CH₃OH* → CH₂OH* + H* on Ir(111) precovered with 9.7 O/nm², cell cross-section 1.03 nm^2
functional: harmonic transition-state theory on r²SCAN+rVV10//rev-vdW-DF2
remark: the same calculation in rev-vdW-DF2 missed its lab check on clean surfaces' barriers; the layer rearranges into a higher form than its reference, and a lower one may exist; the barrier may be too high, as the path starts above the reactants' lowest state; the search may have missed a lower arrangement of the layer
log10 of the forward rate constant in s⁻¹ (200 °C): -0.7
log10 of the forward rate constant in s⁻¹ (300 °C): 1.7
log10 of the forward rate constant in s⁻¹ (400 °C): 3.4
log10 of the backward rate constant in s⁻¹ (300 °C, per site at unit coverages): 6.8

CdMg₃Te₄ (#215), F substituting for Te, alloy with an ordered atomic arrangement
functional: G0W0 from r²SCAN + r²SCAN+rVV10 relaxation energies
remark: spin-orbit coupling matters here, and is left out; the host's gap may be too narrow; not converged with the cell's size; not checked against measurements
transition level above valence band (+1/-1): 2.19 eV

decomposition of SiH₂I₂* to SiHI₂* + H* over silicon-terminated Mo₃Si(110) with preadsorbed oxygen (17.0 atoms/nm²), cell cross-section 1.35 nm^2
functional: optB88-vdW//rev-vdW-DF2
remark: the same calculation in rev-vdW-DF2 missed its lab check on clean surfaces' barriers; the layer has a lower arrangement that the search missed; the barrier may be too high, as the path starts above the reactants' lowest state; the saddle has no imaginary mode on a rigid slab; the surface itself rearranges; counts from the reactant's rearranged layer; the top may be too high, as its layer is in a higher form than the reactant's; the search may have missed a lower arrangement of the layer; may include a further rebuilding of the surface; any barrier to entering the layer is left out; the saddle is mainly another motion than the bond's breaking
energy of the transition state relative to the gas-phase reactant: -0.10 eV

(La, F)-codoped Pbcn Hf₀.₅Zr₀.₅O₂ with 3.12% of the cations replaced by La and 1.56% of the anions by F, zero pressure, one Zr₁₆Hf₁₅LaO₆₃F SQS
functional: r²SCAN+rVV10
remark: not checked against measurements
shortest edge of the pseudocubic cell: 4.986 Å
middle edge of the pseudocubic cell: 5.213 Å
longest edge of the pseudocubic cell: 5.688 Å

hydroxylated m-HfO₂(1̄11) with terminal and bridging OH coverages of 2.3 and 2.3 nm⁻², O atom (in C10H14IrO4; bonded to C and Ir; one of 3 alike) of the adsorbed product of the step O-H* + Ir(acac)3 → O-Ir(acac)2* + Hacac, areal coverage of 0.76 per square nanometer
functional: r²SCAN ΔSCF on r²SCAN+rVV10 geometries
remark: its lab check passed, but had no case like this; the product may have lower forms
core-level O 1s binding energy (from the vacuum level of the adsorbate-free surface, calibrated to one measured line): 537.25 eV
core-level O 1s binding-energy shift (relative to the substrate's own line): 2.04 eV
initial-state part of the O 1s shift (relative to the substrate's own line): 1.58 eV
final-state (screening) part of the O 1s shift (relative to the substrate's own line): 0.46 eV

F-43m InSb host with germanium incorporated at 1.56% of the antimony lattice positions (2.3×10²⁰ cm⁻³), periodic doping, neutral charge state, lattice vectors held at pristine r2SCAN+rVV10 values, SOC off
functional: LAK on r²SCAN geometries
remark: not checked against measurements
Fermi level below the valence band edge (undoped host with as many holes in rigid bands): 0.126 eV
density of states at the Fermi level (undoped host with as many holes in rigid bands): 2.8e+21 per eV per cm³

bare Pt(111), ordered monolayer of the thiol C10H5F17S (R-SH → RS* + ½ H2, R = 1H,1H,2H,2H-perfluorodecyl)
functional: BEEF-vdW on rev-vdW-DF2 geometries
remark: this kind of calculation missed its lab check
packing density with the lowest energy per molecule (out of 2.5, 3 and 3.75): 2.50 molecules/nm²

one H atom on free-standing monolayer h-BN with a six-atom hole (one ring) whose 6 rim atoms each carry one H
functional: rev-vdW-DF2 on r²SCAN+rVV10 geometries
remark: r2SCAN+rVV10 missed the one such barrier measured; a lower path may be missing; changing places with one of the sheet's atoms may be far easier; changing places with one of the sheet's atoms is probably far easier; partly strain, at r2SCAN+rVV10's lattice constant
barrier to pass through the sheet from where it lands: 0.70 eV
energy relative to the free atom (at the transition state for passing through): 0.06 eV
energy relative to ½ H2 (at the transition state for passing through): 2.48 eV
energy relative to an adatom on the pristine sheet (at the transition state for passing through): 0.13 eV

AlN in the flat-layer P6_3/mmc-type hexagonal structure (planarity imposed), cation sites 6.25% occupied by Zr and 2.08% vacant for charge neutrality, in-plane cell vectors of the wurtzite phase's (0001) plane scaled by +1% biaxial strain, one special quasi-random Al₄₄Zr₃N₄₈ cell
functional: DFT-r2SCAN
remark: the same calculation in HSE06 missed its lab check
computed band gap (counting any defect levels): 2.9 eV

β-Si3N4(0001) with 6.0 NH2 and 6.0 NH per nm², reaction N-H* + N-Sn(NMe2)3* → (N)2Sn(NMe2)2* + HNMe2 (later ligand exchange; following N-H* + Sn(NMe2)4 → N-Sn(NMe2)3* + HNMe2; the grafted Sn is bonded to one NH of the surface), 1.50 nm² cell
functional: HSE06-D3(BJ)//r²SCAN+rVV10
remark: r2SCAN+rVV10 missed its lab check on barriers; may be largely strain
activation barrier: 1.29 eV
reverse barrier (from the adsorbed products): 1.04 eV

rhombohedral perovskite AlLaO₃, vanadium substituting for Al, M_tot = 1 μ_B at q = +1, M_tot = 2 μ_B at q = 0
functional: DD-r²SCAN
remark: the carrier changes its orbital on the way; from an extrapolated curve; such barriers missed their lab check, and real ones can be far lower
classical capture barrier from the configuration-coordinate curves (electron capture at charge +1): 1.14 eV
classical capture barrier from the configuration-coordinate curves (hole capture at charge 0): 0.85 eV

Al(CH₃)₂ on the Al-terminated (110) surface of γ-TiAl bearing 7.3 I atoms per nm², cell cross-section 1.37 nm^2
functional: rev-vdW-DF2
remark: this method missed its lab check on clean surfaces; the surface itself rearranges; the layer rearranges into a lower form than its reference; an adsorbed state may be short-lived; the layer has a lower arrangement that the search missed; the search may have missed a lower arrangement of the layer; may include a further rebuilding of the surface; it binds differently on the clean surface
change in adsorption energy from the clean surface (positive if weaker): 0.24 eV

reactant complex of the gas-phase reaction Ru(acac)2(CO) + C6H5OH → RuH(OC6H5)(acac)2(CO), singlet; second reactant: a molecular model of a phenolic hydroxyl; surface modeled: an oxidised carbon mask, or a resist; acac: acetylacetonate
functional: PBE0-D3(BJ)//ωB97X-D3(BJ)
remark: not checked against measurements
enthalpy at 298 K relative to the separated reactants: -67.5 kJ/mol

CH₃CH₂I* → CH₂CH₂I* + H* on Ru(0001) precovered with 5.9 Cl/nm², cell cross-section 1.02 nm^2
functional: optB88-vdW//rev-vdW-DF2
remark: the same calculation in rev-vdW-DF2 missed its lab check on clean surfaces' barriers; the barrier may be too high, as the path starts above the reactants' lowest state
activation barrier from the adsorbed reactant: 1.21 eV
reverse activation barrier from the separately adsorbed products: 0.59 eV

amorphous phase of TiSi₂O₆, one Ar atom, energetically preferred site in one glass model, centered 3.26 Å from the nearest atom of the unperturbed network, closest approach Ar–O at 3.33 Å
functional: PBE0-D3(BJ) on r²SCAN+rVV10 geometries
remark: not checked against measurements; a learned potential made the glass; bonds of the glass change
solution energy (from the free gas, negative if bound): -0.13 eV

amorphous indium zinc oxide with an atomic In:Zn ratio of 1:3, O atom (bonded to 2 In and 2 Zn; 3.66 Å from the defect) at an O vacancy holding one H (charge +1; as H on metal; the missing O was bonded to 1 In and 3 Zn; nearest metals Zn at 1.7 Å, Zn at 2.2 Å, In at 2.2 Å, Zn at 2.5 Å and Zn at 3.2 Å)
functional: HSE06 on r²SCAN geometries
remark: such values missed their lab check; a learned potential made the glass
quadrupole coupling C_Q of ¹⁷O: -2.02 MHz

Si, pair made of Cr in an interstitial position and a substitutional In atom, charge +1, spin 2, about Cs symmetry, nucleus: In with 4 Si at 2.45 to 2.68 Å and 1 Cr at 2.61 Å, part of the defect, 2.61 Å from the atom with the most spin
functional: r²SCAN on HSE06 geometries
net spin on the atom (in its Voronoi cell): -0.021 electrons

Hf₀.₅Zr₀.₅O₂:Pr (6.25 cat%) in the monoclinic P21/c phase with compensating V_O on 1.56% of sites, zero pressure, one Hf₁₅Zr₁₅Pr₂O₆₃ SQS
functional: r²SCAN+rVV10
remark: not checked against measurements
energy relative to the polar Pca21 phase: -14.3 meV per formula unit

Al(dmap)(CH3) adsorbed on Al-terminated θ-CuAl2(001) precovered with 3.3 dmap per nm², 1.83 nm² cell, dmap: 1-dimethylamino-2-propoxide
functional: r²SCAN+rVV10//rev-vdW-DF2
remark: the same calculation in rev-vdW-DF2 missed its lab check on clean surfaces; the clean surface's cell may differ in width; it binds differently on the clean surface
change in adsorption energy from the clean surface (positive if weaker): 2.54 eV

single Pt adatom on clean NiAl(110)
functional: RPBE
remark: the same calculation in r2SCAN+rVV10 missed its lab check on barriers
hopping diffusion barrier in the easiest direction: 0.451 eV

amorphous indium gallium oxide with an atomic In:Ga ratio of 2:1, O atom (bonded to 3 In; 3.07 Å from the defect) at interstitial H (charge +1; as a hydroxyl; nearest metals In at 2.5 Å, In at 2.5 Å, In at 2.6 Å, In at 2.9 Å and Ga at 3.0 Å)
functional: HSE06 on r²SCAN geometries
remark: such values missed their lab check; a learned potential made the glass
quadrupole coupling C_Q of ¹⁷O: 2.83 MHz

(0001) face of wurtzite-structure ZnO after hydroxylation, carrying 5.6 OH bridges per nm², surface Zn atom (bonded to 3 O, and to F of the adsorbate; 1.4 Å below the adsorbate-free surface's top heavy atom) beside intact adsorbed MoF6, areal coverage of 0.92 per square nanometer
functional: PBEsol ΔSCF on r²SCAN+rVV10 geometries
remark: its lab check passed, but had no case like this; the slab has an unscreened polarization field; partly dissociated, with a bond stretched by over 18%; the slab's own field lowers the top's lines by roughly 0.2 eV against the substrate's; a bond of the surface opens
core-level Zn 2p3/2 binding-energy shift (relative to the substrate's own line): -0.14 eV

an extra N atom in amorphous W4N, in one cell, at the highest saddle of the easiest endless path, with nearby atoms W 1.97, W 1.98, W 2.11, W 2.12 Å away
functional: DFT-r2SCAN
remark: a learned potential made the glass; no mode is imaginary here, as the unstable one also moves the host
vibrational frequency of N in the fixed host (lowest of three modes): 162 cm⁻¹
vibrational frequency of N in the fixed host (middle of three modes): 390 cm⁻¹
vibrational frequency of N in the fixed host (highest of three modes): 693 cm⁻¹

corundum (Al₂O₃), pair made of Ge substituting for Al and Cl substituting for O, charge -1, spin 1/2, about C1 symmetry, nucleus: Cl with 3 Al at 2.12 to 2.22 Å and 1 Ge at 2.65 Å, part of the defect, 2.65 Å from the atom with the most spin
functional: PBEsol on HSE06 geometries
remark: the sign means little, as η is near 1
quadrupole coupling eQVzz/h of ³⁵Cl: 16.4 MHz

α-cristobalite SiO₂(101) slab terminated by 2.4 Me3SiO and 2.4 OH groups per nm² of surface, C atom (in a molecule with no bond to the surface; bonded to H, C and N; 0.5 Å above the adsorbate-free surface's top heavy atom) of intact adsorbed imidazole, areal coverage of 0.61 per square nanometer
functional: PBEsol ΔSCF on r²SCAN+rVV10 geometries
remark: its lab check passed, but had no case like this; one of several forms of this termination
core-level C 1s binding energy (from the vacuum level of the adsorbate-free surface, calibrated to one measured line): 290.79 eV

Al₂Pt (#225), freestanding 1.88-nm-thick (110)-oriented thin film, conduction along [11̄0] at 300 K, 9 atomic planes thick
functional: PBEsol on rescaled r²SCAN geometries
remark: not checked against measurements
ballistic conductance per width (Fermi level shifted by -0.2 eV): 16.7 G₀/nm
ballistic conductance per width (Fermi level shifted by -0.1 eV): 16.4 G₀/nm
ballistic conductance per width (Fermi level shifted by +0.1 eV): 16.1 G₀/nm
ballistic conductance per width (Fermi level shifted by +0.2 eV): 17.3 G₀/nm

Al(CH₃CH(CH₂)CH₃)F₂(ads) on RuAl(110) terminated by a mixed Al/Ru layer
functional: optB88-vdW//rev-vdW-DF2
remark: the same calculation in rev-vdW-DF2 missed its lab check on binding energies
harmonic free energy of adsorption at 10 Pa (200 °C): -0.57 eV
harmonic free energy of adsorption at 10 Pa (300 °C): -0.30 eV
harmonic free energy of adsorption at 10 Pa (400 °C): -0.03 eV

InP, Ti substituting for In, q = +1
functional: DFT-r2SCAN
remark: such values missed their lab check, which had only other elements; one k-point can split like atoms by about 0.3 eV
initial-state P 2p binding-energy shift from the perfect crystal (mean over 4 atoms 2.4 Å from the defect's centre): 0.22 eV
initial-state In 3d binding-energy shift from the perfect crystal (mean over 12 atoms 4.2 Å from the defect's centre): 0.33 eV

Mo vacancy near the interface of amorphous SiO₂ on monolayer MoS₂, 3.1 Å into the monolayer MoS2 from interface 1, at a site bonded to 6 S, Fermi level at the VBM of monolayer MoS2, against bcc Mo
functional: HSE06+D3(BJ)
remark: one site in one model; includes a wider rearrangement of the stack; the carrier is trapped on other atoms nearby; a broken-symmetry spin state; a hybrid's energy for a metal is a doubtful reference; not checked against measurements
formation energy (charge -1): 8.90 eV
formation energy (charge -2): 10.23 eV

amorphous InGaZnO_x (In/Ga/Zn molar ratio 2/3/1), O atom (neighbours Ga at 1.83 Å (which has 4 O), In at 2.11 Å (5 O), In at 2.13 Å (4 O); 2.59 Å from the defect) at an O vacancy holding one H (charge +1; as H on metal; the missing O was bonded to 3 In; nearest metals In at 2.0 Å, In at 2.1 Å, In at 2.4 Å, Ga at 3.1 Å and Zn at 3.3 Å)
functional: LAK ΔSCF on r²SCAN geometries
remark: not checked against measurements; a learned potential made the glass; without the cell's charged background, about 0.2 eV higher per unit of positive charge
core-level O 1s binding-energy shift (relative to its element's mean in the defect-free film): -0.01 eV

amorphous Ru54Al36O10, melt-quenched, atoms at rest
functional: LDA + Kubo-Greenwood on PBEsol geometries
remark: the same calculation in r2SCAN missed its lab check on glasses; its elements have begun to separate, so it may depend on the cell's size; a learned potential made the glass
residual resistivity: 197 μΩ cm

amorphous InGaZnO_x (In/Ga/Zn molar ratio 1/3/6), O atom (neighbours Ga at 1.90 Å (which has 4 O), Zn at 1.97 Å (4 O), Zn at 2.03 Å (3 O), In at 2.17 Å (5 O); 2.61 Å from the defect) at an O vacancy (charge 0; the missing O was bonded to 1 Ga and 3 Zn; nearest metals Ga at 1.6 Å, Zn at 1.7 Å, Zn at 1.8 Å, Zn at 2.7 Å and Zn at 3.0 Å), broadening of 1 eV, energy axis shifted so the ZnO peak matches experiment
functional: LAK with a full core hole on r²SCAN geometries
remark: not checked against measurements; a learned potential made the glass
peak cross-section of the O K-edge absorption (1st of 2 peaks): 1.39 Mb
peak cross-section of the O K-edge absorption (2nd of 2 peaks): 0.69 Mb